Q: What does r2SCAN+rVV10 on r2SCAN geometries give for an interstitial W in organosilicate glass (SiCOH) with a methyl-to-Si ratio of 1 (charge 0, mean over cells' lowest sites) (remark: not checked against measurements; the glass is a bond-switching model)?
A: The solution energy (against bulk W) is 4.90 eV and the solution energy (against a free W atom) is -3.46 eV.

Task: estimate the r2SCAN result for a Co-for-Mo substitution (CoMo) in molybdenum disilicide (MoSi2) in I4/mmm (rich limits set by the pure elements or spontaneous vacancies, ignoring other compounds) (remark: not checked against measurements; may not be converged with the cell's size).
Answer: solution energy (Mo-rich, Co from bulk Co) 2.04 eV and solution energy (Si-rich, Co from bulk Co) 0.63 eV

Task: estimate the r2SCAN+rVV10 result for one Xe atom in GeSe2 (amorphous) (at one cell's lowest site, centred 1.84 Å from the nearest atom of the undisturbed glass, closest contact Xe to Se 3.60 Å) (remark: not checked against measurements; a learned potential made the glass; counted from a lower form of the glass).
Answer: solution energy (from the free gas, negative if bound) -0.15 eV and zero-point correction to the solution energy 0.01 eV

Task: estimate the r2SCAN+rVV10 on r2SCAN geometries result for an excess Ni atom in non-crystalline Y2Si2O7 (charge +2, Fermi level at mid-gap, mean over cells' lowest sites) (remark: not checked against measurements; a learned potential made the glass).
Answer: solution energy (against bulk Ni) 1.36 eV and solution energy (against a free Ni atom) -3.49 eV